compound & space group & case & theory & result \\
\hline
Al₅PtCo₂ & I4/mmm & - & rev-vdW-DF2 & density of states within about 0.2 eV of the Fermi energy 0.520 states/eV per atom \\
Hf5MoCo4 & P4/mmm & +4.5% shear strain between [100] and [001] & PBEsol+SOC & density of states within about 0.2 eV of the Fermi energy 0.907 states/eV per atom; highest spin magnetic moment among all atomic sites 0.809 Bohr magnetons; magnitude of the largest atomic orbital magnetic moment 0.058 Bohr magnetons \\
Ni₂CoCuIn₂ & P3m1 & +3% biaxial strain in the (0001) plane & TM & density of states within about 0.2 eV of the Fermi energy 0.552 states/eV per atom; spin polarization around the Fermi energy -16.87 %; highest spin magnetic moment among all atomic sites 1.212 Bohr magnetons \\
TiGa₂ & Cmmm & - & WC & density of states within about 0.2 eV of the Fermi energy 0.408 states/eV per atom \\
ordered SiS₁.₅Se₀.₅ & Fmm2 & at 12 GPa & rVV10 & density of states within about 0.2 eV of the Fermi energy 0.405 states/eV per atom \\
Sr2Mn4Si3Ge & Amm2 & - & HSEsol & density of states within about 0.2 eV of the Fermi energy 0.388 states/eV per atom; spin polarization around the Fermi energy 3.25 %; highest spin magnetic moment among all atomic sites 3.596 Bohr magnetons \\
Ti₆MnCo & I4/mmm & at 4.5 GPa & PBEsol & density of states within about 0.2 eV of the Fermi energy 1.131 states/eV per atom \\
Pd₂BiTe & P6̄m2 & - & BLYP & density of states within about 0.2 eV of the Fermi energy 0.504 states/eV per atom; mean carrier speed at the Fermi energy 5.945 10⁵ m/s \\